With DFT (LDA), we obtain for orthorhombic ordered Al0.5In0.5P0.25As0.25Sb0.5 [Amm2] (remark: doubtful: it includes the strain energy of another functional's geometry) a ΔH_mix relative to Al4PAsSb2 (Amm2) and In4PAsSb2 (Amm2) of 6.421 meV per atom.